Simulation summary

Within r2SCAN+rVV10, SrSn3Te4 [P4/mmm] is found to have a shear modulus G of 20 GPa and a Young's modulus E of 51 GPa. Within r2SCAN+U+rVV10, the (20-1) surface of Cu2VO3(PO4) [Cm] is found to have a γ_surf of 0.68 J m⁻².